formula & space group & case & functional & remark & result \\
\hline
amorphous indium zinc oxide with an atomic In:Zn ratio of 1:1 & - & O atom (neighbours Zn at 2.05 Å (which has 4 O), In at 2.11 Å (4 O), Zn at 2.14 Å (5 O), Zn at 2.14 Å (5 O); 2.36 Å from the defect) at an O vacancy with one H 4.6 Å away (charge -1; as H on metal; the missing O was bonded to 3 In and 1 Zn; the metals nearest to the vacant site are In at 1.7 Å, In at 2.3 Å, In at 2.5 Å, In at 2.5 Å and Zn at 3.5 Å) & HSE06 ΔSCF on r2SCAN geometries & not checked against measurements; a learned potential made the glass; it may ionize in a larger cell; metals trap two of the electrons, and in HSE06 such forms are almost never as stable as charge +1; without the cell's charged background, about 0.2 eV higher per unit of positive charge & core-level O 1s binding-energy shift (relative to its element's mean in the defect-free film) -1.53 eV \\
amorphous indium gallium oxide with an atomic In:Ga ratio of 1:5 & - & O atom (neighbours Ga at 1.93 Å (which has 4 O), Ga at 1.99 Å (4 O), In at 2.19 Å (5 O), In at 2.36 Å (6 O); 2.33 Å from the defect) at an O vacancy holding one H (charge +1; as H on metal; the missing O was bonded to 1 In and 2 Ga; nearest metals Ga at 1.9 Å, Ga at 2.1 Å, In at 2.2 Å, Ga at 3.6 Å and Ga at 3.6 Å) & HSE06 ΔSCF on r2SCAN geometries & not checked against measurements; a learned potential made the glass; without the cell's charged background, about 0.2 eV higher per unit of positive charge & core-level O 1s binding-energy shift (relative to its element's mean in the defect-free film) 0.91 eV \\
amorphous gallium zinc oxide with an atomic Ga:Zn ratio of 1:2 & - & O atom (neighbours Zn at 1.97 Å (which has 4 O), Zn at 1.97 Å (4 O), Zn at 1.98 Å (4 O), Zn at 2.25 Å (4 O); 2.31 Å from the defect) at an O vacancy (charge 0; the missing O was bonded to 4 Zn; nearest metals Zn at 1.7 Å, Zn at 1.8 Å, Zn at 2.0 Å, Zn at 3.1 Å and Zn at 3.3 Å) & r2SCAN ΔSCF & not checked against measurements; a learned potential made the glass & core-level O 1s binding-energy shift (relative to its element's mean in the defect-free film) -0.73 eV \\
monoclinic ZrO2 & P21/c & La on Zr's site next to Ti on Zr's site, charge -1, atom: O with 1 Ti at 1.81 Å, 1 Zr at 2.16 Å and 1 La at 2.35 Å, 1.8 Å from the defect & HSE06 ΔSCF on r2SCAN geometries & such values missed their lab check & core-level O 1s binding-energy shift (relative to the same site in the perfect crystal) -0.11 eV; core-level O 1s binding-energy shift (relative to the mean over O's sites in the perfect crystal) -0.36 eV \\
HfO$_2$/SiO$_2$/Si(001) stack (model 2) & - & O atom (bonded to 2 Si at 1.63 to 1.64 Å with an angle of 149°; 2.0 Å from the defect's centre; at the Si/SiO2 interface at the channel's upper face) at a Si dangling bond (backed by two Si and one O) with added F (charge 0; 0.1 Å into the amorphous SiO2 from the Si/SiO2 interface at the channel's upper face) in a stack & r2SCAN ΔSCF on HSE06 geometries & atoms' shifts narrowly missed their lab check; one small model of the interface & core-level O 1s binding-energy shift (relative to the same atom without the defect) 0.15 eV \\
Si(001)–Si$_4$O$_5$N$_2$ interface & - & added O atom (bonded to 2 Si at 1.64 Å with an angle of 122°; 3.6 Å into the amorphous Si4O5N2 from the interface) at an N dangling bond (backed by two Si) with O in place of the N (charge 0; 3.6 Å into the amorphous Si4O5N2 from the interface) in a stack & r2SCAN ΔSCF on HSE06 geometries & atoms' shifts narrowly missed their lab check; one small model of the interface & core-level O 1s binding-energy shift (relative to the mean line inside the amorphous Si4O5N2 without the defect) -0.32 eV \\
HfO2/SiO2 on Si0.75Ge0.25(001) strained to Si & - & O atom (bonded to 2 Si at 1.61 to 1.63 Å with an angle of 159°; 2.3 Å from the defect's centre; 0.1 Å into the Si0.75Ge0.25 from the Si0.75Ge0.25/SiO2 interface at the channel's lower face) at a Si dangling bond (backed by two Ge and one O) with added S (charge 0; spin moment 1 μB; 0.8 Å into the amorphous SiO2 from the Si0.75Ge0.25/SiO2 interface at the channel's lower face) in a stack & r2SCAN ΔSCF on HSE06 geometries & atoms' shifts narrowly missed their lab check; one small model of the interface; the alloy is an ordered stand-in; the mean of any spin-split line & core-level O 1s binding-energy shift (relative to the same atom without the defect) -0.61 eV \\
amorphous gallium zinc oxide with an atomic Ga:Zn ratio of 5:1 & - & random atom, pristine & LAK ΔSCF on r2SCAN geometries & not checked against measurements; a learned potential made the glass & core-level O 1s binding-energy shift (relative to its element's mean in the defect-free film, mean over 64 sites) -0.04 eV; core-level O 1s binding-energy shift (relative to its element's mean in the defect-free film, lowest of 64 sites) -1.11 eV; core-level O 1s binding-energy shift (relative to its element's mean in the defect-free film, highest of 64 sites) 0.87 eV; scatter (1σ) of the core-level O 1s binding-energy shift (over 64 sites) 0.42 eV; core-level O 1s binding-energy shift (relative to its element's mean in the defect-free film, mean over the 27 sites where it's bonded to 2 Ga and 1 Zn) -0.18 eV; core-level O 1s binding-energy shift (relative to its element's mean in the defect-free film, mean over the 26 sites where it's bonded to 3 Ga) 0.13 eV \\
SiO$_2$ on a 4H-SiC(1$\bar{1}$00) substrate & - & O atom (bonded to 2 Si at 1.60 to 1.61 Å with an angle of 155°; 5.3 Å from the defect's centre; 6.1 Å into the amorphous SiO2 from the other interface) at an O vacancy (charge +1; spin moment 1 μB; 4.6 Å into the amorphous SiO2 from the interface) in a stack & PBEsol ΔSCF on HSE06 geometries & atoms' shifts narrowly missed their lab check; one small model of the interface; the mean of any spin-split line; atoms move off their sites & core-level O 1s binding-energy shift (relative to the mean line inside the amorphous SiO2 without the defect) 0.16 eV \\
hafnon (HfSiO$_4$) & - & H$_{\mathrm{i}}$-Vac$_{\mathrm{O}}$, charge +1, atom: O with 1 Si at 1.61 Å and 2 Hf at 2.19 to 2.23 Å, 2.4 Å from the defect & HSE06 ΔSCF on r2SCAN geometries & such values missed their lab check; the H fills the vacancy & core-level O 1s binding-energy shift (relative to the perfect crystal) 0.64 eV \\
non-crystalline Al$_2$O$_3$ layer over a non-crystalline InGa$_3$Zn$_2$O$_8$ underlayer & - & O atom (bonded to 1 Al at 1.76 Å, 1 Zn at 2.00 Å and 1 In at 2.11 Å; 2.4 Å from the defect's centre; 1.8 Å into the amorphous InGa3Zn2O8 from the interface) at N on O's site with added H (charge +4; spin moment 2 μB; 0.4 Å into the amorphous InGa3Zn2O8 from the interface) in a stack & PBEsol ΔSCF on HSE06 geometries & atoms' shifts narrowly missed their lab check; one small model of the interface; the mean of any spin-split line; includes a wider rearrangement of the stack; an unsure alignment & core-level O 1s binding-energy shift (relative to the same atom without the defect) 0.66 eV \\
a-InGaZnO$_4$ (cooling rate 270 K/ps) & - & O atom (of a hydroxyl; neighbours Zn at 2.04 Å (which has 4 O), In at 2.15 Å (5 O), In at 2.28 Å (4 O); H at 1.005 Å; 1.01 Å from the defect) at interstitial H (charge -1; as a hydroxyl; nearest metals In at 2.4 Å, In at 2.6 Å, Zn at 2.6 Å, Zn at 2.8 Å and Ga at 2.9 Å) & LAK ΔSCF on r2SCAN geometries & a learned potential made the glass; it may ionize in a larger cell; metals trap two of the electrons, and in HSE06 such forms are almost never as stable as charge +1; includes a lasting rearrangement of the glass; without the cell's charged background, about 0.2 eV higher per unit of positive charge & core-level O 1s binding-energy shift (relative to its element's mean in the defect-free film) 0.96 eV \\